Crystal  Symmetry  System  Functional  Remark  Result
Na8Ca2Zr26N39  P1, no. 1  -  DFT (r2SCAN)  -  volume 13.5 Å3/atom
NaCu4Zn5Sn2(001) slab  P4/mbm, no. 127  slab: large  BEEF-vdW, on RPBE's structures  relaxed again to a volume 9% larger than its try's  BEEF-vdW hydrogen adsorption energy E_ads 0.12 eV
Hf2As  Pnnm  -  DFT (r2SCAN)  -  shear modulus 75 GPa; tensile modulus 193 GPa
Ir2Ge5  C2/c, no. 15  -  DFT (r2SCAN)  -  net magnetic moment μ 0.00 Bohr magnetons per atom
NaY11Zr3TcO24  P1, no. 1  -  hybrid DFT (HSE06)  -  theoretical minimum direct energy gap 2.36 eV
Ge13As4Te2  Fd-3m  -  r2SCAN+rVV10  -  incompressibility 62 GPa
CuScTi2S6  Cm  -  DFT (r2SCAN)  -  incompressibility 53 GPa
copper germanide  P63/mmc, no. 194  -  DFT (r2SCAN)  -  ΔEf 0.09 eV per atom
Ta2Nb2C3Sb2  P-3m1  -  DFT (r2SCAN)  -  volume 16.1 Å3/atom
InReO4  I41/a, no. 88  -  DFT (r2SCAN)  -  ΔEf -1.58 eV per atom
lutetium oxysulfide  P63/mmc, no. 194  -  DFT (r2SCAN)  -  volume 15.4 Å3/atom
VRu8Si7  Pm-3m, no. 221  -  DFT (r2SCAN)  -  ΔEf -0.63 eV per atom